DFT results

r2SCAN on HSE06 geometries predicts that Mg incorporated on the In sublattice paired with Zr incorporated on the In sublattice in bixbyite In₂O₃ in Ia-3, no. 206 (charge +1, spin 1/2, on the In site with 6 O at a mean 2.18 Å and the In site with 6 O at a mean 2.19 Å, about C1 symmetry, nucleus: In with 6 O at 2.13 to 2.19 Å, 2.19 Å from the atom with the most spin) (remark: the isotropic part lacks core polarization) has an indium-115 isotropic HFC constant of -162 MHz and an axial component of the ¹¹⁵In hyperfine tensor, (A∥ − a_iso)/2 of -3.78 MHz. r2SCAN on HSE06 geometries predicts that a P antisite on the In site paired with a P antisite on the In site in ZB InP (charge -1, spin 1/2, about C1 symmetry, nucleus: In with 4 P at 2.55 to 2.58 Å, 4.41 Å from the atom with the most spin) (remark: this charge is never the stable one; the isotropic part lacks core polarization; in a test radical the isotropic part was over 25% off the all-electron value) has an indium-115 isotropic HFC constant of 104 MHz and an axial component of the ¹¹⁵In hyperfine tensor, (A∥ − a_iso)/2 of 7.25 MHz.